The etch step (*O)SiF3 + H2(g) → *OH + SiHF3(g) (H2 breaking the last Si-O back bond; once the site has reacted with 2 HF) on OH-terminated amorphous SiO2 (4.1 OH nm⁻²) (reaction site: Si, initial bonds to F: 1.56, 1.57 and 1.57 Å, to O: 1.60 Å, bond broken: 1.60 Å, cell area: 1.45 nm²) was studied in HSE06-D3(BJ)//r2SCAN+rVV10 (remark: not checked against measurements; one patch of a glass that a learned potential made; one site of one small amorphous model; the surface is metastable, as it has a lower form), where its binding energy of the reactant to the surface (negative if bound) equals -0.10 eV, its E_rxn (non-interacting products minus non-interacting reactants) equals 1.20 eV, its overall reaction energy at the best site identified (reactants and products both separated) equals 1.02 eV and its ΔE (separated reactants → adsorbed products) equals 0.77 eV. An O atom (bonded to 3 In; 2.98 Å from the defect) at interstitial H (charge -1; as H on metal; nearest metals Zn at 1.8 Å, In at 1.8 Å, Zn at 3.0 Å, Ga at 3.0 Å and In at 3.0 Å) in amorphous In-Ga-Zn oxide (In:Ga:Zn = 2:1:2) was studied in DFT-r2SCAN (remark: not checked against measurements; a learned potential made the glass; usually not the lowest form at this charge; includes a lasting rearrangement of the glass; without the cell's charged background, about 0.2 eV higher per unit of positive charge; with the core hole its sign may differ), where its initial-state O 1s core-level binding energy shift relative to the O average in the defect-free film equals -0.64 eV and its initial-state O 1s core-level shift (CLS) from the same atom's binding energy in the pristine structure equals -0.26 eV. an isolated slab with 3 metal-atom layers built from bulk antipolar Pbca ZrO2 in the (100) orientation (indexed with a = 10.1 Å, b = 5.3 Å, c = 5.1 Å, no adsorbates) was studied in one-shot HSE06 on r2SCAN+rVV10 orbitals and geometries (remark: not checked against measurements; it may have no barrier to the lower form; only metastable; the k-mesh can miss a band edge), where its EA (bulk band edge, higher-vacuum-level surface) equals 3.11 eV and its EA (bulk band edge, lower-vacuum-level surface) equals 2.77 eV. the gas-phase dissociative electron attachment e⁻ + MoOCl(OEt) → MoO(OEt)⁻ + Cl was studied in r2SCAN-D4//ωB97X-D3(BJ) (remark: not checked against measurements), where its 0 K thermochemical threshold energy equals 3.63 eV. Within optB88-vdW//rev-vdW-DF2, the breakup of the adsorbed Ru(hfac)(CO)2 complex into surface-bound Ru(CO)2 and hfac fragments on the ruthenium (0001) surface (hfac: hexafluoroacetylacetonate) (remark: this method puts whole depositions too far uphill) is found to have a reaction energy at infinite separation of the adsorbed species of 0.16 eV. Within ωB97X-D3(BJ), the gas-phase transition state leading from Al(CH3)3 and cyclic CH2SiH2CH2SiH2 to Al(CH2SiH2CH2SiH2CH3)(CH3)2 (singlet path; second reactant: a molecular model of a carbosilane ring of two Si; surface modeled: a low-k organosilicate) is found to have an absolute frequency of the imaginary mode of 317 cm⁻¹, a d(Al–Si) of the additional bond between the reactants of 2.55 angstrom, a bond order (Mayer) of the additional Al···Si bonding interaction between the reactants of 0.29 and a net Hirshfeld charge on the first reactant moiety of 0.01 e. Co at the Σ9 (114)[1-10] symmetric tilt grain boundary in bcc W (substituting for W, 4.69 solute atoms per nm²) was studied in DFT-PBEsol (remark: the functionals differ on the solute's moment), where its magnetic moment of the Co solute equals 0.00 μB. the gas-phase dissociation TiCp(NMe2)⁺ (rearranged) → Ti(NMe2)⁺ + Cp was studied in ωB97M-V//ωB97X-D3(BJ) (remark: not checked against measurements), where its dissociation energy D_0 equals 4.56 eV.